KTaO$_3$ (Pm-3m, No. 221) / HSE06 hybrid DFT / computed electronic band gap 3.58 eV [lab value: band gap = 3.5 eV (perovskite)]
Mg$_{26}$TiO$_{27}$ (Fm-3m, No. 225) / HSE06 hybrid DFT / computed electronic band gap 1.92 eV
Sn$_2$GeO$_6$ (Pbcn, No. 60) / HSE06 hybrid DFT / computed electronic band gap 3.48 eV
wadeite-type K$_2$HfSi$_3$O$_9$ / HSE06 hybrid DFT / computed electronic band gap 6.67 eV